r²SCAN+rVV10 gives the reaction As-Se + H2O → As-OH + H-Se of one molecule with one As-Se bond in As2Se3 in non-crystalline form (after reaction at a typical 2.43 Å bond between the As under attack (3 Se neighbors) and the leaving Se (2 As neighbors, bond angle 98°)) (remark: a learned potential made the glass) a net atomic charge on the attacked As (Bader) of 0.94 e, a Bader charge on the leaving Se atom of -0.10 e, a Bader charge q of the O from the incoming molecule of -1.20 e and a Bader charge on the transferred H atom of -0.06 e.